Q: What does PBE give for ordered GaAs<sub>0.4</sub>Sb<sub>0.6</sub>(11-20) (R3m) (film 8.5 angstroms in thickness)?
A: The ⟨d<sub>NN</sub>⟩ is 2.576 Å, the slab thickness between the outermost nuclei is 7.313 Å and the shortest nearest-neighbor distance is 2.461 Å.

Q: What does PBEsol give for AlGa<sub>3</sub>Sb<sub>2</sub>As<sub>2</sub> (Pm)?
A: The calculated density is 5.112 g cm⁻³, the ⟨d<sub>NN</sub>⟩ is 2.498 Å, the unit-cell parameter a is 5.864 Å, the lattice parameter b is 4.174 Å, the cell length c is 8.355 Å and the conventional unit cell angle β is 90.09 deg.

Task: estimate the MACE-MPA-0 (machine-learned potential) result for a substitutional Ca impurity at the K site in alpha-potassium bifluoride (substituted fraction x = 1/8).
Answer: substitution energy -1.72 eV

Task: estimate the PBEsol result for neutral Ge on the Si site in ordered Ge<sub>0.5</sub>Si<sub>0.5</sub>O<sub>2</sub> (C222<sub>1</sub>) (24-atom supercell, referenced to the pure elements).
Answer: energy of formation 3.55 eV

Q: What does rev-vdW-DF2 give for Hf<sub>3</sub>S<sub>2</sub>Se<sub>2</sub>Te<sub>2</sub> (C2/m)?
A: The volume is 26.9 Å^3/atom.

Task: estimate the r2SCAN result for Cu<sub>5</sub>Ni<sub>3</sub>Co<sub>4</sub> (Pmm2) (remark: doubtful: it includes the strain energy of another functional's geometry).
Answer: E<sub>f</sub> 0.08 eV per atom

Q: What does PBEsol give for PtPd<sub>2</sub>Cs<sub>2</sub>Se<sub>4</sub> (Fmmm)?
A: The E<sub>f</sub> is -0.73 eV per atom.

Q: What does PET-OMAD-S (machine-learned potential) give for VNbTaN<sub>3</sub> (Amm2)?
A: The E<sub>f</sub> is -1.32 eV per atom.

Q: What does PBE give for Al substituting for Ni (site 5 of 7) in MnFe2Pd2Ni7 (Pm) (14.3% Al)?
A: The unit-cell parameter a is 5.271 Å, the lattice parameter b is 3.558 Å, the cell length c is 8.329 Å, the average bond length at the dopant site (12 nearest neighbors) is 2.609 Å and the ΔV<sub>atom</sub>/V<sub>atom</sub> is 2.086 %.

Q: What does revPBE give for a substitutional Cl impurity at the N site (site 3 of 4) in ZrTa<sub>2</sub>N<sub>3</sub> (P-6m2) (doped with 16.7% chlorine)?
A: The density of states N(E) averaged over approximately E<sub>F</sub> ± 0.4 eV is 0.566 states/eV per atom.

Q: What does r2SCAN give for ordered Hf<sub>0.5</sub>Zr<sub>0.5</sub>C(110) (P4/mmm) (film 7.0 angstroms in thickness)?
A: The surface energy γ is 1.82 J m-2.

Task: estimate the SCAN result for rutile tin dioxide(110) (film 6.7 angstroms in thickness).
Answer: E<sub>vac</sub> − E<sub>CBM</sub> 6.61 eV
In experiments on SnO2 (P42/mnm), the electron affinity is 4.3 eV.

Task: estimate the PBE0 result for a neutral S vacancy defect (site 1 of 4) in ordered CdS<sub>0.8</sub>Se<sub>0.2</sub> (R3m) (supercell of 30 atoms).
Answer: calculated largest E<sub>g</sub> near the Fermi energy 2.495 eV and calculated HOMO-LUMO energy gap ΔE<sub>HL</sub> 2.495 eV

Q: What does r2SCAN give for the (110) surface of CsRb3 (Fm-3m) (8.0 Å film) (remark: doubtful: the k-mesh, or the interpolation on it, may be too coarse)?
A: The density of states N(E) averaged over approximately E<sub>F</sub> ± 0.2 eV is 0.973 states/eV per atom.

Task: estimate the revPBE result for CuNa<sub>2</sub>F<sub>4</sub>(010) (P2<sub>1</sub>/c) (film 13.8 angstroms in thickness).
Answer: net magnetic moment μ 0.14 μB/atom

Task: estimate the PBE+D3(BJ) result for CdHg3Br8 (Pmm2).
Answer: calculated density 5.641 g cm⁻³, ⟨d<sub>NN</sub>⟩ 2.655 Å, unit-cell parameter a 4.182 Å, lattice parameter b 8.359 Å, cell length c 11.40 Å and average distance between Br and its 2 nearest neighbours 2.658 Å

Q: What does r2SCAN give for IrRu(100) (C2/m) (film 13.2 angstroms in thickness)?
A: The E<sub>vac</sub> − E<sub>F</sub> is 5.28 eV.

Q: What does TPSS give for a neutral Ga vacancy defect in Ga<sub>4</sub>Mn (Im-3m) (supercell of 30 atoms)?
A: The density of states N(E) averaged over approximately E<sub>F</sub> ± 0.4 eV is 0.276 states/eV per atom, the net spin magnetization integrated over the cell is 0.000 μ_B and the highest spin moment of any atom is 1.285 μ_B.

Q: What does r²SCAN+rVV10 give for a freestanding sheet of SiSSe (P3m1) (layer count 3) (remark: doubtful)?
A: The E<sub>vac</sub> − E<sub>VBM</sub> is 6.26 eV.

Q: What does PBEsol give for Au<sub>2</sub>Ti(001) (I4/mmm) (film 8.5 angstroms in thickness)?
A: The surface energy γ is 1.93 J m-2.

Q: What does PBE give for Co at a substitutional site in hexagonal close-packed ruthenium (doped with 6.25% cobalt)?
A: The unit-cell parameter a is 2.708 Å, the cell length c is 4.274 Å, the average bond length at the dopant site (12 nearest neighbors) is 2.662 Å and the ΔV<sub>atom</sub>/V<sub>atom</sub> is -1.339 %.

Task: estimate the LDA result for a freestanding sheet of Pt<sub>2</sub>SnS<sub>2</sub>Se<sub>4</sub>.
Answer: E<sub>f</sub> -0.41 eV per atom

Q: What does PBEsol give for Bi<sub>2</sub>Th(100) (P4/nmm) (film 4.5 angstroms in thickness)?
A: The density of states N(E) averaged over approximately E<sub>F</sub> ± 0.2 eV is 0.496 states/eV per atom.

Q: What does PET-OMAD-S (machine-learned potential) give for SnGe2SeTe2 (P3m1)?
A: The E<sub>f</sub> is -0.21 eV per atom.

Task: estimate the r2SCAN result for Re<sub>4</sub>Y<sub>2</sub>SiGeC<sub>2</sub> (Amm2).
Answer: average distance between Ge and its 6 nearest neighbours 2.531 Å

Q: What does PBE give for PtMnAs (F-43m)?
A: The density of states N(E) averaged over approximately E<sub>F</sub> ± 0.2 eV is 0.267 states/eV per atom, the mean Fermi velocity ⟨v<sub>F</sub>⟩ is 6.367 10⁵ m/s, the spin polarization near the Fermi level is 89.55 % and the highest spin moment of any atom is 3.749 μ_B.

Task: estimate the PBEsol result for W<sub>2</sub>ZnCdO<sub>8</sub> (P2).
Answer: unit-cell parameter a 4.838 Å, lattice parameter b 5.843 Å, cell length c 5.004 Å and conventional unit cell angle β 91.02 deg

Q: What does PBEsol give for InSc<sub>2</sub>N<sub>3</sub> (P2<sub>1</sub>/m)?
A: The calculated E<sub>g</sub>^dir is 1.294 eV.

Q: What does PET-OMat-S+D3(BJ) (machine-learned potential) give for Ga2In3As5 (R3m)?
A: The E<sub>f</sub> is -0.19 eV per atom.

Q: What does PBE give for a neutral monovacancy in platinum (Fm-3m) (27-atom supercell, referenced to the pure elements)?
A: The energy of formation is 0.64 eV.
When Pt (fcc, Fm-3m) is measured, the vacancy formation energy is 1.35 eV.

Q: What does PBE give for InAlSc<sub>3</sub>N<sub>5</sub> (Cm) (remark: doubtful: it includes the strain energy of another functional's geometry)?
A: The E<sub>f</sub> is -1.23 eV per atom.

Task: estimate the PBE result for a neutral Cu interstitial in Si<sub>2</sub>P<sub>2</sub>O (Cmc2<sub>1</sub>) (supercell of 30 atoms).
Answer: calculated largest E<sub>g</sub> near the Fermi energy 1.110 eV and calculated HOMO-LUMO energy gap ΔE<sub>HL</sub> 0.000 eV